Calculated properties

Compound	Symmetry	Method	Result
monoclinic Cr2 Li1 O10 P3	#11	r2SCAN+U	average Bader volume of Li 3.5 Å^3; average Bader volume of Cr 10.9 Å^3; average Bader volume of P 2.8 Å^3; average Bader volume of O 14.9 Å^3
cubic Cr1 Rh7	#225	DFT (r2SCAN)	Vzz at the Cr nucleus 0.00 ×10²¹ V/m²
tetragonal As4 Ba4 Hf1	#137	r2SCAN+rVV10	electron density-of-states effective mass 0.92 m₀; electron effective density of states (Nc) at 300 K 2.2e+19 per cm³; energy offset of the second conduction band from the first 0.15 eV; hole eff. mass 0.84 m₀; density-of-states mass md* for holes 1.5 m₀; 300 K effective density of valence-band states NV 4.6e+19 per cm³
tetragonal As1 Si5 Y8	#82	DFT (r2SCAN)	second-order elastic constant C16 -1.2 GPa
orthorhombic Bi2 Si2 Ti5	#64	DFT (r2SCAN)	first-neighbor distance r(Si–Si) 2.45 Å; Ti–Si nearest-neighbor distance 2.56 Å; Ti–Bi nearest-neighbor distance 2.87 Å
Ba6O5F	C2/m	DFT (r2SCAN)	Vzz at the F nucleus 0.11 ×10²¹ V/m²; F-site field-gradient asymmetry parameter 0.15
tetragonal In3 Ni12 Sb1	#123	hybrid DFT (HSE06)	computed VBM–CBM gap 0.00 eV
orthorhombic Br4 Na2 Sr1	#74	r2SCAN+rVV10	Na–Br nearest-neighbor distance 2.81 Å; Sr–Br nearest-neighbor distance 3.01 Å
rhombohedral Be2 Cs1 F8 Y1	#155	DFT (r2SCAN)	me* in the ab plane 0.74 m₀; effective electron mass in the c direction 0.71 m₀
monoclinic Ag8 In2 Mg1	#12	DFT (r2SCAN)	intraband plasma frequency 6.99 eV; RMS Fermi velocity 11.5 ×10⁵ m/s; ρ0λ product 12.2 ×10⁻¹⁶ Ω m²; smallest intraband plasma frequency 6.53 eV; maximum Drude plasma frequency 7.29 eV; electrical resistivity times electron mean free path (ρ·λ) for transport along the best axis 11.5 ×10⁻¹⁶ Ω m²
Ge3(BF4)F5	P21/c	r2SCAN+rVV10	F 2p PDOS per atom integrated over occupied states 5.5; fluorine 2p band centre (filled states only, valence band top at zero) -3.86 eV
hexagonal Sm1 Sn1 Zn1	#194	DFT (r2SCAN)	formation enthalpy -0.73 eV per atom
Rb4UBr7	C2/m	r2SCAN+U	300 K effective density of valence-band states NV 4.3e+20 per cm³; VB1–VB2 splitting in the spin channel of the VBM 0.00 eV; splitting between the highest spin-up and highest spin-down valence states 2.10 eV
monoclinic In3 Sm2 Tb1 Te6	#12	r2SCAN+rVV10	Tb–Te nearest-neighbor distance 3.10 Å; Sm–Te nearest-neighbor distance 3.13 Å; In–Te nearest-neighbor distance 3.36 Å
tetragonal F6 Na1 Pb1 Rh1	#102	DFT (r2SCAN)	valence-band hole effective mass within the ab plane 16 m₀; c-axis hole effective mass 4.6 m₀
tetragonal C4 Nb4 Ta1	#87	DFT (r2SCAN)	Nb–C nearest-neighbor distance 2.12 Å; Ta–C nearest-neighbor distance 2.20 Å